First-principles data

When Be3Cd2Zn2Te7 [R3m] is calculated with DFT (PBEsol) (remark: without LO-TO splitting), the ω$_{max}$(Γ) is 480 1/cm.
We ran DFT (PBEsol) on BaCu2HfS4 [I222] (on the lattice of BaCu2HfSe4) (remark: without LO-TO splitting) and found that its ω$_{max}$(Γ) is 351 1/cm.
When tetragonal NaNbO$_{3}$ [P4mm] is calculated with hybrid DFT (HSE06), the theoretical density is 4.414 g cm⁻³, the mean nearest-neighbour distance is 2.020 angstrom, the length of lattice vector a is 3.901 angstrom, the unit-cell parameter c is 4.052 angstrom and the mean bond length between the Na site and its 4 nearest neighbours is 2.530 angstrom. When NaNbO3 (orthorhombic, Pbcm) is measured, the density is 4.55 g/cm³.
We ran AM05 on hexagonal ClIn [P6$_{3}$/mmc] and found that its computed minimum direct band gap is 2.383 eV.
We ran DFT (PBEsol) on Ir2ZnGa [Fm-3m] and found that its density of states within about 0.2 eV of the Fermi energy is 0.241 states/eV per atom, its avg. Fermi velocity v$_{F}$ is 9.715 10⁵ m/s, its direction-averaged Drude plasma frequency is 6.817 eV and its bulk resistivity × MFP, directional mean is 10.94 10⁻¹⁶ Ω m².
We ran TPSS on beta-Sn [I41/amd] (-3.6% uniaxial strain along [100]) (remark: doubtful) and found that its E$_{strain}$ is -1.284 meV/atom.
When triclinic As$_{4}$CdP$_{4}$Zn$_{3}$ [P1] is calculated with DFT (LDA), the heat of formation is -0.07 eV per atom.
When cubic AlAu$_{4}$Ga$_{3}$Mg$_{4}$ [P-43m] is calculated with PET-OMAD-S (machine-learned potential), the shear modulus (VRH average) is 21.88 GPa, the VRH Young's modulus is 59.65 GPa, the max. Γ phonon freq. (computed cell) is 275.8 1/cm, the enthalpy of mixing ΔH$_{mix}$ from the F-43m end members MgAuGa and MgAuAl is -0.295 meV/atom, the ν$_{VRH}$ is 0.363 and the aggregate compressional wave velocity V$_{P}$ is 3.595 km/s.
When rhombohedral La$_{2}$O$_{6}$SrZr [R-3] is calculated with DFT (LDA) (remark: doubtful: it includes the strain energy of another functional's geometry), the heat of formation is -3.65 eV per atom.
When rhombohedral Pb$_{5}$S$_{2}$Se$_{2}$Te [R3m] (-2% [0001] uniaxial strain) is calculated with MACE-MPA-0 (machine-learned potential), the E$_{strain}$ is 1.395 meV/atom and the stress along the uniaxial loading direction (positive for tension) is -0.727 GPa.
We ran DFT (r2SCAN) on monoclinic Fe$_{3}$Ni$_{2}$ [C2/m] and found that its incompressibility is 188 GPa. In experiments on Fe0.60Ni0.40 (alloy, Fm-3m), the bulk modulus is 129 GPa (paramagnetic-state modulus).
When monoclinic BaMg$_{2}$Pb$_{3}$S$_{6}$ [C2/m] is calculated with DFT (PBEsol), the incompressibility is 57 GPa.